Calculated properties

TASK run on O vacancy with Mg in place of Hf beside it near the interface of amorphous HfO2 on amorphous SiO2, 0.3 Å into the a-HfO2 from interface 1 (remark: one site in one model; the same calculation in HSE06 missed its lab check) finished: 0/-2 trap level above the valence band edge of amorphous HfO2 = 4.16 eV
hybrid DFT (HSE06) run on Hf_Al defect near the interface between amorphous HfO2 and the amorphous Al2O3 beneath it, at a depth of 1.1 Å in amorphous Al2O3 from interface 1, 5-fold coordinated by O (remark: one site in one model; a metastable level; not converged with the cell's size; this method missed its lab check) finished: 0/-1 trap level above the valence band edge of amorphous HfO2 = 4.54 eV, trap depth below the conduction band of amorphous HfO2, 0/-1 transition = 1.01 eV, 0/-1 trap level above the valence band edge of amorphous Al2O3 = 4.65 eV, trap depth below the conduction band of amorphous Al2O3, 0/-1 transition = 0.78 eV